Computed values

Q: What does r2SCAN give for KTaF6 (Fm-3m) (same cell size and shape as TlTaF6) (remark: doubtful: two programs disagree under PBEsol)?
A: The average of the 6 shortest interatomic distances from the K site is 2.804 angstrom.